{"compound": "single copper adatom at a close-packed step of Al(100)", "method": "PBEsol", "adsorption energy difference between the foot of the step and the terrace (step minus terrace, negative if the step is favored) [eV]": -0.172}
{"compound": "single gold adatom at a close-packed step of Cu(100)", "method": "r2SCAN+rVV10", "adsorption energy difference between the foot of the step and the terrace (step minus terrace, negative if the step is favored) [eV]": -0.365}